Simulation summary

InBi2S4Cl [C2/m] by r2SCAN+rVV10 => Bi-projected mean phonon frequency 72 cm^-1, In-projected mean phonon frequency 116 cm^-1, S-projected mean phonon frequency 234 cm^-1, Cl-projected mean phonon frequency 126 cm^-1
CaFe2O4-type Ga2CaO4 by r²SCAN => Ca-projected mean phonon frequency 254 cm^-1, Ga-projected mean phonon frequency 231 cm^-1, O-projected mean phonon frequency 452 cm^-1
rutile NiF2 [P42/mnm] by r2SCAN+U => Ni-projected mean phonon frequency 239 cm^-1, F-projected mean phonon frequency 319 cm^-1
W6PCl17 [C2] by r2SCAN+U+rVV10 => W-projected mean phonon frequency 128 cm^-1, P-projected mean phonon frequency 352 cm^-1, Cl-projected mean phonon frequency 211 cm^-1
syngenite K2Ca(SO4)2·H2O by r²SCAN => K-projected mean phonon frequency 121 cm^-1, Ca-projected mean phonon frequency 203 cm^-1, H-projected mean phonon frequency 1707 cm^-1, S-projected mean phonon frequency 681 cm^-1, O-projected mean phonon frequency 481 cm^-1
AlScO3 [P21/m] by r²SCAN => Sc-projected mean phonon frequency 297 cm^-1, Al-projected mean phonon frequency 453 cm^-1, O-projected mean phonon frequency 480 cm^-1
VMg2Y3S8 [R-3m] by r²SCAN => Y-projected mean phonon frequency 149 cm^-1, Mg-projected mean phonon frequency 234 cm^-1, V-projected mean phonon frequency 182 cm^-1, S-projected mean phonon frequency 233 cm^-1
HgCu2GeTe2Se2 [C2] by r2SCAN+rVV10 => Cu-projected mean phonon frequency 124 cm^-1, Hg-projected mean phonon frequency 60 cm^-1, Ge-projected mean phonon frequency 181 cm^-1, Te-projected mean phonon frequency 118 cm^-1, Se-projected mean phonon frequency 153 cm^-1
LiGeBO4 [I-4] by r²SCAN => Li-projected mean phonon frequency 392 cm^-1, Ge-projected mean phonon frequency 304 cm^-1, B-projected mean phonon frequency 839 cm^-1, O-projected mean phonon frequency 544 cm^-1
AuSr2N [Cmcm] by r²SCAN => centroid of the phonon DOS 154 cm^-1, Debye temperature from the mean lattice vibrational frequency 295 K, largest phonon band gap 51 cm^-1, ZPE 28.6 meV/atom, cV(298 K) 0.242 J/(g K)
Hf2(CN2)N2 [P-3m1] by r²SCAN => Hf-projected mean phonon frequency 158 cm^-1, C-projected mean phonon frequency 853 cm^-1, N-projected mean phonon frequency 572 cm^-1
ZrS2 [R-3m] by r2SCAN+rVV10 => Zr-projected mean phonon frequency 153 cm^-1, S-projected mean phonon frequency 250 cm^-1
TiNb(PO4)3 [R3c] by r²SCAN => Ti-projected mean phonon frequency 328 cm^-1, Nb-projected mean phonon frequency 271 cm^-1, P-projected mean phonon frequency 647 cm^-1, O-projected mean phonon frequency 506 cm^-1
anti-CdCl2-type Cs2O [R-3m] by r2SCAN+rVV10 => Cs-projected mean phonon frequency 66 cm^-1, O-projected mean phonon frequency 204 cm^-1
LaFeN2 [P3121] by r²SCAN => La-projected mean phonon frequency 125 cm^-1, Fe-projected mean phonon frequency 271 cm^-1, N-projected mean phonon frequency 431 cm^-1
ThGeO4 [I41/a] by r²SCAN => Th-projected mean phonon frequency 126 cm^-1, Ge-projected mean phonon frequency 295 cm^-1, O-projected mean phonon frequency 438 cm^-1
SnCr2TeO8 [Cmmm] by r2SCAN+U => Cr-projected mean phonon frequency 313 cm^-1, Sn-projected mean phonon frequency 214 cm^-1, Te-projected mean phonon frequency 262 cm^-1, O-projected mean phonon frequency 488 cm^-1
YbCl2 [Pbca] by r²SCAN => Yb-projected mean phonon frequency 79 cm^-1, Cl-projected mean phonon frequency 163 cm^-1
CaLaAlO4 [I4mm] by r²SCAN => Ca-projected mean phonon frequency 206 cm^-1, La-projected mean phonon frequency 148 cm^-1, Al-projected mean phonon frequency 434 cm^-1, O-projected mean phonon frequency 405 cm^-1
Nb7B6C3 [Cmmm] by r²SCAN => Nb-projected mean phonon frequency 219 cm^-1, B-projected mean phonon frequency 598 cm^-1, C-projected mean phonon frequency 579 cm^-1
Cu2LaF6 [C2/m] by r²SCAN => La-projected mean phonon frequency 131 cm^-1, Cu-projected mean phonon frequency 154 cm^-1, F-projected mean phonon frequency 238 cm^-1
Sr2NI [R-3m] by r2SCAN+rVV10 => Sr-projected mean phonon frequency 125 cm^-1, N-projected mean phonon frequency 300 cm^-1, I-projected mean phonon frequency 83 cm^-1
Mg2OS [Pmmn] by r²SCAN => Mg-projected mean phonon frequency 284 cm^-1, O-projected mean phonon frequency 451 cm^-1, S-projected mean phonon frequency 229 cm^-1
ZnBiAgO4 [Imma] by r²SCAN => Ag-projected mean phonon frequency 90 cm^-1, Bi-projected mean phonon frequency 139 cm^-1, Zn-projected mean phonon frequency 153 cm^-1, O-projected mean phonon frequency 376 cm^-1
NbLi4KO5 [P-1] by r²SCAN => K-projected mean phonon frequency 124 cm^-1, Li-projected mean phonon frequency 454 cm^-1, Nb-projected mean phonon frequency 258 cm^-1, O-projected mean phonon frequency 414 cm^-1
half-Heusler PdYSb by r²SCAN => centroid of the phonon DOS 131 cm^-1, Debye temperature from the mean lattice vibrational frequency 252 K, largest phonon band gap 15 cm^-1, ZPE 24.4 meV/atom, cV(298 K) 0.228 J/(g K)
Cd2HgMgSe4 [I-42m] by r2SCAN+rVV10 => Mg-projected mean phonon frequency 249 cm^-1, Hg-projected mean phonon frequency 58 cm^-1, Cd-projected mean phonon frequency 99 cm^-1, Se-projected mean phonon frequency 145 cm^-1
VCu3Te2Se2 [Cmm2] by r²SCAN => Cu-projected mean phonon frequency 143 cm^-1, V-projected mean phonon frequency 278 cm^-1, Te-projected mean phonon frequency 122 cm^-1, Se-projected mean phonon frequency 163 cm^-1
Ba4TeSe3 [Pmmm] by r2SCAN+rVV10 => Ba-projected mean phonon frequency 85 cm^-1, Te-projected mean phonon frequency 92 cm^-1, Se-projected mean phonon frequency 104 cm^-1
Y4C7 [P21/c] by r²SCAN => Y-projected mean phonon frequency 161 cm^-1, C-projected mean phonon frequency 617 cm^-1
BeZnTe2 [P-4m2] by r2SCAN+rVV10 => Zn-projected mean phonon frequency 149 cm^-1, Be-projected mean phonon frequency 411 cm^-1, Te-projected mean phonon frequency 119 cm^-1
Ni2MgO3 [Immm] by r2SCAN+U => Mg-projected mean phonon frequency 341 cm^-1, Ni-projected mean phonon frequency 233 cm^-1, O-projected mean phonon frequency 433 cm^-1